Simulation summary

- TiSi(110) (FeB structure) covered by K(110): r²SCAN+rVV10 work of separation 0.97 J/m², work of adhesion (at most twice the metal's surface energy) 0.26 J/m², contact angle 0 degrees, spacing 2.33 Å
- P42/mnm RuO2(110) on P-6m2 WN(10-10): r²SCAN+rVV10 work of separation 1.90 J/m², shortest distance across 1.80 Å, contact potential 0.44 eV